Calculated properties

H-covered pseudomorphic Si<sub>0.5</sub>Ge<sub>0.5</sub>(001)-2×1 with the in-plane lattice of Si, film strain −2.0%, reaction GeH4(g) + H* → GeH3* + H2(g) (exchange with a surface group; the molecule's Ge atom gives one of its own H atoms to the leaving group, and takes the surface's) at a surface Si atom, lateral cell area of 2.36 nm² by rev-vdW-DF2//r²SCAN+rVV10 (remark: not checked against measurements; one random arrangement of the alloy) -> E<sub>ads</sub> before reaction (negative = bound) -0.20 eV, ΔE<sub>rxn</sub> from the separated reactants to the separated products -0.35 eV, reaction energy from separated reactants to adsorbed products, before desorption -0.37 eV, energy of desorption of the gaseous product 0.03 eV
amorphous In-Ga-Zn oxide (In:Ga:Zn = 5:1:6), Zn atom (bonded to 5 O; 3.81 Å from the defect) at an O vacancy (charge +2; the missing O was bonded to 4 In; nearest metals In at 1.7 Å, In at 2.1 Å, In at 2.3 Å, In at 2.5 Å and Zn at 3.2 Å) by r²SCAN (remark: such values missed their lab check; a learned potential made the glass; includes a lasting rearrangement of the glass) -> C_Q (e²qQ/h) of ⁶⁷Zn -11.5 MHz, quadrupolar asymmetry parameter η<sub>Q</sub> 0.63
gas-phase dissociation Hf(OiPr)4 → Hf(OiPr)3 + OiPr by r²SCAN-D4//ωB97X-D3(BJ) (remark: not checked against measurements) -> 0 K bond dissociation energy 4.96 eV
bare NiAl (110) substrate, O atom (in C3NiO3; bonded to C; O-C 1.17 Å; one of 2 alike) of reacted Ni(CO)4 (split into C3NiO3 (on Al and Ni) and CO (on Ni)), coverage 1.08 × 10¹⁴ cm⁻² by PBEsol ΔSCF on r²SCAN+rVV10 geometries (remark: its lab check passed, but had no case like this; other products may be lower) -> Fermi-referenced O 1s XPS binding energy calibrated to a single measured peak 531.46 eV
the reaction SiHF* → SiH* + F* on Co/Si-terminated CoSi(100) by optB88-vdW//rev-vdW-DF2 (remark: the same calculation in rev-vdW-DF2 missed its lab check) -> energy barrier for the surface reaction from the adsorbed initial state 0.53 eV
the gas-phase dissociative ionization e⁻ + TiH2Cl2 → TiH2Cl + Cl⁺ + 2 e⁻ by r²SCAN-D4//ωB97X-D3(BJ) (remark: not checked against measurements) -> thermodynamic threshold (T = 0 K) 17.64 eV
free-standing α-PbO<sub>2</sub>-type (Pbcn) SnO<sub>2</sub>(100) slab with 10 cation layers, indexing cell: 4.7 × 5.7 × 5.2 Å, adsorbates: none by one-shot HSE06 on r²SCAN+rVV10 orbitals and geometries (remark: not checked against measurements) -> surface formation energy (mean of both faces) 1.80 J/m2, total energy referenced to the bulk rutile structure (space group P42/mnm) 395.9 meV per cation, ΔE<sub>bulk</sub> of the parent crystal vs. rutile (P42/mnm) 59.5 meV per cation
dissociation of adsorbed CCHCHCHCCHC into adsorbed CCHCCHCHCC and H on Ru(10-11) by harmonic transition-state theory on optB88-vdW//rev-vdW-DF2 (remark: the same calculation in rev-vdW-DF2 missed its lab check on barriers) -> log10(k<sub>1</sub>/s⁻¹), forward step, T = 200 °C 4.7, log10(k<sub>1</sub>/s⁻¹), forward step, T = 300 °C 6.2, log10(k<sub>1</sub>/s⁻¹), forward step, T = 400 °C 7.3, base-10 logarithm of the per-site reverse rate constant in s⁻¹ at 300 °C and unit coverages 6.1
HF<sub>2</sub>⁻-induced splitting of the Si–N bond of the water-solvated silicon nitride cluster Si(NHSiH<sub>3</sub>)(NH<sub>2</sub>)<sub>2</sub>-NH<sub>2</sub>, plus 3 explicit H2O, etchant conc. 1 M, proceeding associatively by r²SCAN-D4/SMD//B3LYP-D4 (remark: this method missed its lab check) -> G<sub>rel</sub> of the reactant complex (RC) at 25 °C, with the infinitely separated reactants set to zero 8.0 kJ mol⁻¹, ΔG of TS1 for Si-F bond formation at 25 °C with respect to the separate reactants 22.1 kJ mol⁻¹, Gibbs free energy of the intermediate (adduct) relative to the separated reactants at 25 °C -33.1 kJ mol⁻¹, G(TS2) − G(separated reactants) for the Si–N bond-breaking step at 25 °C -17.9 kJ mol⁻¹, G<sub>rel</sub> of the product complex (25 °C, reference: infinitely separated reactants) -40.5 kJ mol⁻¹
a free-standing (110) film of 8 cation layers cut from polar orthorhombic (Pca21) HfO2, polar axis c, with 1 × (O replaced by 2 Cl) on each face per 36 Å² cell by r²SCAN+rVV10 (remark: not checked against measurements) -> cation interlayer relaxation Δd_1,2 vs. bulk (counted from the surface inward, top and bottom averaged) -4.1 %, cation interlayer relaxation Δd_2,3 vs. bulk (counted from the surface inward, top and bottom averaged) 1.5 %, cation interlayer relaxation Δd_3,4 vs. bulk (counted from the surface inward, top and bottom averaged) -0.2 %, cation interlayer relaxation Δd_4,5 vs. bulk (counted from the surface inward, top and bottom averaged) 0.1 %
V_O defect in amorphous In-Ga-Zn oxide, In/Ga/Zn = 4/1/1, 5 sites averaged, 2 In and 1 Ga around the O site by HSE06 (remark: a learned potential made the glass; not checked against measurements) -> lowest single-step vacancy migration energy, charge state +2 0.66 eV
copper tin sulfide (Cu<sub>5</sub>Sn<sub>2</sub>S<sub>7</sub>) (C2), structure optimized with r2SCAN, axes chosen so that a > c > b by PBEsol + Boltzmann transport with a constant relaxation time (remark: the same calculation in r2SCAN missed its lab check on Hall coefficients for a constant mean free path) -> orientationally averaged weak-field ordinary Hall coefficient at 295 K 11.1 ×10⁻¹⁰ m³/C
sinoite (Si<sub>2</sub>N<sub>2</sub>O), Ti<sub>Si</sub>, charge-state-specific ground-state geometry by r²SCAN (remark: the supercell may bias an open shell's anisotropy; not checked against measurements) -> ∂E^f/∂ε<sub>biax</sub>, (001) plane, tensile ε > 0, q = -1, E<sub>F</sub> = VBM -221 meV/%, linear coefficient of E<sub>f</sub>(ε) for uniaxial stress in the [100] direction, ε > 0 in tension, charge state -1, ε<sub>F</sub> at the VBM -127 meV/%
polar orthorhombic (Pca21) ZrO<sub>2</sub> with Zn on 3.12% of the cation sites and compensating vacancies on 1.56% of the O sites, zero pressure, single Zr<sub>31</sub>ZnO<sub>63</sub> SQS realization, uniform (no nucleation or domain walls) switching through the tetragonal phase by r²SCAN (remark: the same calculation in r2SCAN+rVV10 missed its lab check; real films switch at far lower fields) -> ideal coercive field from the steepest point of the switching energy profile, forward 7.9 MV/cm, intrinsic switching field from the maximum slope of the energy path, backward 6.3 MV/cm
CuCl<sub>2</sub>(001) surface, reaction Cu* + 2 Cl* + 2 PMe3(g) → Cu vacancy + CuCl2(PMe3)2(g) at a top Cu atom (originally bonded to 4 Cl), A = 1.67 nm² per surface cell by RPBE//r²SCAN+rVV10 (remark: not checked against measurements; a lower magnetic state may exist; its electronic state is in doubt) -> overall reaction energy per atom removed -0.63 eV
reactant complex of the gas-phase reaction Si(CH3)2(N(CH3)2)2 + Si(OH)2(OSiH3)2 → Si(CH3)2(N(CH3)2)(OSi(OH)(OSiH3)2) + HN(CH3)2, singlet; second reactant: a molecular model of a geminal silanol; surface modeled: silica by ωB97X-D3(BJ) -> H–N distance (bond formed in the reaction) 1.83 Å, Mayer bond index of the H-N bond that the reaction creates 0.09